Calculated properties

compound & symmetry & system & functional & remark & net magnetization [Bohr magnetons per atom] \\
\hline
TiFe5B2 & Immm & - & PBEsol & - & 1.1 \\
tetragonal U$_2$PtC$_2$ & I4/mmm & - & HSE06 & - & 0.8 \\
FePt2Zn & P4/mmm & - & r2SCAN & - & 1.0 \\
orthorhombic AlMnSb$_2$O$_8$ & Cmmm & lattice parameters set to CrMnSb$_2$O$_8$ values & r2SCAN & - & 0.3 \\
Mo3VS8 & P-6m2 & +1.5% biaxial strain in the (0001) plane & rSCAN & - & 0.1 \\
hexagonal MoCo$_7$ & P$\bar{6}$m2 & - & HSE06 & - & 1.7 \\
tetragonal HfMn$_2$Zn$_3$ & P4/mmm & - & LDA & not the ground state & 0.9 \\
RuAgF6 & P-31c & at 20 GPa & PBEsol & - & 0.4 \\
orthorhombic MoAu$_5$ & Cmmm & - & LDA & not the ground state & 0.3 \\
tetragonal PuNTe & P4/nmm & (001) biaxial strain, ε$_∥$ = +3%, ε$_⊥$ = 0 & r2SCAN & - & 1.1 \\
tetragonal Gd$_2$NBi & P4/nmm & - & MS0 & - & 3.5 \\
Mn6SiGeC2 & I-42m & +1% biaxial strain in the (001) plane & PBEsol & doubtful & 0.2 \\
tetragonal CoAg$_2$Cu$_2$ & I4/mmm & (001) biaxial strain, ε = -1% & LDA & - & 0.3 \\
orthorhombic MgLi$_5$Mn$_3$Ni$_3$ & Imm2 & - & PBEsol & - & 1.0 \\
hexagonal ZrNbCrC & P$\bar{6}$m2 & - & BEEF-vdW & - & 0.2 \\
ludlockite PbFe$_4$As$_{10}$O$_{22}$ & - & - & HSE06 & not the ground state & 0.5 \\